First-principles data

Crystal	Symmetry	System	Method	Remark	Result
cubic Y2O3	Ia-3, cubic	complex of nitrogen at the oxygen position and aluminum at the yttrium position (N_O–Al_Y), charge -1, on the Y site with 6 O at 2.25 to 2.33 Å	r2SCAN	-	QTAIM charge of a single O atom 5.0 Å away from the defect centre -1.46 e; QTAIM charge of a single O atom 5.1 Å away from the defect centre -1.47 e
(101) face of alpha-cristobalite SiO2 carrying 4.9 hydroxyls per square nanometre as single silanols	-	O atom (in C4H12NO3Si; bonded to 2 O) of the adsorbed product of the step O-SiH2(NEt2)* + O3 → O-SiH(NEt2)(OOOH)* (earlier: SiH2(NEt2)2 binds at O-H and loses NEt2 as HNEt2), coverage 0.61 per nm²	r2SCAN on r2SCAN+rVV10 geometries	the product may have lower forms; less sure, as electrons probably drifted into a level that the hole pulls down	net Bader charge of the core-ionized oxygen atom, core-hole charge included 0.03 e; gain in QTAIM electron population of the adsorbate due to the core hole (exaggerates the charge transfer) 0.14
bare Ta(110)	-	O atom (in CO; bonded to C, and to 2 Ta of the surface) of the adsorbed product of the step W(CO)5* → W(CO)4* + CO* (earlier: W(CO)6 dissociates at its bond to CO), coverage 0.81 per nm²	r2SCAN on r2SCAN+rVV10 geometries	the product may have lower forms	Bader atomic charge q(O) in the electronic ground state -1.18 e; net Bader charge of the core-ionized oxygen atom, core-hole charge included -0.77 e; gain in QTAIM electron population of the adsorbate due to the core hole (exaggerates the charge transfer) 0.83
α-Al2O3	-	complex of a hydrogen interstitial defect and lanthanum at the aluminum position (H_i–La_Al), charge +1	r2SCAN	-	QTAIM charge of a single O atom 3.8 Å away from the defect centre -1.67 e; QTAIM charge of a single Al atom 4.0 Å away from the defect centre 2.51 e; QTAIM charge of a single O atom 4.2 Å away from the defect centre -1.66 e; QTAIM charge of a single O atom 4.5 Å away from the defect centre -1.66 e
clean wz-ZnO(10-10) surface	-	surface O atom (bonded to 2 Zn, and to W of the adsorbate; 0.3 Å above the adsorbate-free surface's top heavy atom) beside the adsorbed product of the step WF6 → WF5* + F*, coverage 0.75 per nm²	r2SCAN on r2SCAN+rVV10 geometries	the product may have lower forms; less sure, as electrons probably drifted into a level that the hole pulls down	net Bader charge of the core-ionized oxygen atom, core-hole charge included -0.71 e
hydroxylated monoclinic ZrO2(-111), with 4.5 bridging OH per nm²	-	surface O atom (bonded to 2 Zr, and to O of the adsorbate; 0.3 Å below the adsorbate-free surface's top heavy atom) beside adsorbed atomic O, coverage 0.75 per nm²	r2SCAN on r2SCAN+rVV10 geometries	a bond of the surface opens; less sure, as electrons probably drifted into a level that the hole pulls down	net Bader charge of the core-ionized oxygen atom, core-hole charge included -0.38 e
a-HfO2 (6.7 OH/nm²)	-	surface O atom (bonded to H and Hf, and to Mo of the adsorbate; 0.1 Å below the adsorbate-free surface's top heavy atom; one of 2 alike) beside intact adsorbed Mo(NMe2)4, coverage 0.84 per nm²	r2SCAN on r2SCAN+rVV10 geometries	one small patch, and a learned potential made the glass; a lower magnetic state wasn't used; at best metastable, as a reacted form is lower	Bader atomic charge q(O) in the electronic ground state -1.31 e; net Bader charge of the core-ionized oxygen atom, core-hole charge included -0.82 e
rutile GeO2	-	complex of gallium at the germanium position and fluorine at the oxygen position (Ga_Ge–F_O), charge 0, atom: O with 2 Ge at 1.86 Å and 1 Ga at 1.93 Å, 1.9 Å from the defect	r2SCAN	-	ground-state q_Bader(O) -1.30 e; change in O Bader charge relative to the perfect crystal -0.01 e
ordered Hf0.5Zr0.5O2	Pc, monoclinic	complex of titanium at the hafnium position and carbon at the oxygen position (Ti_Hf–C_O), polar orthorhombic phase, Hf and Zr in alternate (001) planes, charge +2, on the O site with 2 Hf at 2.04 to 2.13 Å and 1 Zr at 2.17 Å	r2SCAN	-	QTAIM charge of a single O atom 1.6 Å away from the defect centre -1.20 e; QTAIM charge of a single O atom 1.8 Å away from the defect centre -1.22 e; QTAIM charge of a single O atom 2.2 Å away from the defect centre -1.32 e; QTAIM charge of a single O atom 2.5 Å away from the defect centre -1.32 e; QTAIM charge of a single Hf atom 2.8 Å away from the defect centre 2.58 e; QTAIM charge of a single Zr atom 3.0 Å away from the defect centre 2.64 e
MgO	Fm-3m	Ga on Mg's site next to Na on Mg's site, charge 0	r2SCAN	-	mean Bader charge on 2 O atoms at 1.5 Å from the defect centre -1.56 e; mean Bader charge on 2 O atoms at 2.5 Å from the defect centre -1.59 e; mean Bader charge on 2 O atoms at 2.7 Å from the defect centre -1.65 e; mean Bader charge on 2 O atoms at 3.3 Å from the defect centre -1.60 e; mean Bader charge on 2 O atoms at 3.4 Å from the defect centre -1.65 e; mean Bader charge on 3 Mg atoms at 3.9 Å from the defect centre 1.67 e
zircon (ZrSiO4)	-	complex of phosphorus at the silicon position and lanthanum at the zirconium position (P_Si–La_Zr), charge 0, atom: O with 1 P at 1.53 Å, 1 Zr at 2.26 Å and 1 La at 2.51 Å, 1.5 Å from the defect	r2SCAN	-	ground-state q_Bader(O) -1.50 e; change in O Bader charge relative to the perfect crystal -0.02 e
anatase (TiO2)	-	complex of yttrium at the titanium position and magnesium at the titanium position (Y_Ti–Mg_Ti), charge -1	r2SCAN	-	QTAIM charge of a single O atom 0.9 Å away from the defect centre -0.77 e; QTAIM charge of a single O atom 2.3 Å away from the defect centre -0.66 e; mean Bader charge on 2 O atoms at 2.6 Å from the defect centre -1.19 e; QTAIM charge of a single O atom 2.7 Å away from the defect centre -1.22 e; QTAIM charge of a single Ti atom 2.9 Å away from the defect centre 2.25 e; mean Bader charge on 2 O atoms at 2.9 Å from the defect centre -1.21 e
β-Ga2O3	C2/m, monoclinic	complex of a gallium vacancy and indium at the gallium position (V_Ga–In_Ga), charge -3, on the Ga site with 4 O at 1.84 to 1.87 Å, the Ga site with 4 O at 1.84 to 1.87 Å, the Ga site with 4 O at 1.84 to 1.87 Å and the Ga site with 6 O at 1.94 to 2.08 Å, atom: O with 3 Ga at 1.98 to 2.02 Å and 1 In at 2.11 Å, 1.9 Å from the defect	r2SCAN	-	ground-state q_Bader(O) -1.32 e; change in O Bader charge relative to the perfect crystal -0.01 e
clean, dimerized Si0.5Ge0.5(100) with p(2x2) dimer buckling	-	O atom (bonded to 2 Si of the surface) of reacted N2O (split into N2 (with no bond to the surface) and O (on Si)), coverage 0.82 per nm²	r2SCAN on r2SCAN+rVV10 geometries	one random arrangement of the alloy; other products may be lower	Bader atomic charge q(O) in the electronic ground state -1.64 e; net Bader charge of the core-ionized oxygen atom, core-hole charge included -0.99 e; gain in QTAIM electron population of the adsorbate due to the core hole (exaggerates the charge transfer) 0.34
AlN(10-10) with one OH on each surface Al atom and one H on each surface N atom	-	surface O atom (bonded to Al, and to Si of the adsorbate; level with the adsorbate-free surface's top heavy atom) beside the adsorbed product of the step O-H* + SiH3(NiPr2) → O-SiH3* + HNiPr2, coverage 1.08 per nm²	r2SCAN on r2SCAN+rVV10 geometries	the surface is metastable, as it has a lower form; the product may have lower forms	Bader atomic charge q(O) in the electronic ground state -1.65 e; net Bader charge of the core-ionized oxygen atom, core-hole charge included -0.92 e
hydroxylated hexagonal La2O3(0001) surface at a coverage of 10.0 OH nm⁻²	-	surface O atom (bonded to 2 La, and to Ti of the adsorbate; 0.1 Å below the adsorbate-free surface's top heavy atom) beside the adsorbed product of the step O-Ti(NMe2)3* + H2O → O-Ti(NMe2)2(OH)* + HNMe2 (earlier: Ti(NMe2)4 binds at O-H and loses NMe2 as HNMe2), coverage 0.83 per nm²	r2SCAN on r2SCAN+rVV10 geometries	one of several forms of this termination; the surface is metastable, as it has a lower form; the product may have lower forms	Bader atomic charge q(O) in the electronic ground state -1.20 e
wurtzite BeO	-	boron at the beryllium position (B_Be), charge -1	r2SCAN	-	mean Bader charge on 2 O atoms at 1.5 Å from the defect centre -1.68 e; QTAIM charge of a single O atom 1.6 Å away from the defect centre -1.70 e; mean Bader charge on 2 Be atoms at 1.8 Å from the defect centre 1.70 e; mean Bader charge on 2 Be atoms at 2.4 Å from the defect centre 1.72 e; mean Bader charge on 3 O atoms at 2.6 Å from the defect centre -1.71 e; QTAIM charge of a single O atom 2.7 Å away from the defect centre -1.74 e
clean W(110)	-	O atom (bonded to S) of intact adsorbed MeSO3H, coverage 0.88 per nm²	r2SCAN on r2SCAN+rVV10 geometries	at best metastable, as a reacted form is lower; a charge-transfer final state, so the main line may lie higher	net Bader charge of the core-ionized oxygen atom, core-hole charge included -0.75 e; gain in QTAIM electron population of the adsorbate due to the core hole (exaggerates the charge transfer) 0.46
rhombohedral LaAlO3	R-3c	Ca on La's site next to N on O's site, charge +2	r2SCAN	-	mean Bader charge on 2 O atoms at 2.1 Å from the defect centre -1.03 e; QTAIM charge of a single Al atom 2.6 Å away from the defect centre 2.47 e; QTAIM charge of a single O atom 2.6 Å away from the defect centre -1.57 e; QTAIM charge of a single Al atom 2.8 Å away from the defect centre 2.49 e; QTAIM charge of a single O atom 3.2 Å away from the defect centre -1.57 e; QTAIM charge of a single O atom 3.3 Å away from the defect centre -1.57 e
bare bixbyite In2O3(111)	-	surface O atom (bonded to O and 2 In; 0.2 Å below the adsorbate-free surface's top heavy atom) beside reacted F2 (split into 2 × F (on In)), coverage 0.56 per nm²	r2SCAN on r2SCAN+rVV10 geometries	other products may be lower	Bader atomic charge q(O) in the electronic ground state -0.65 e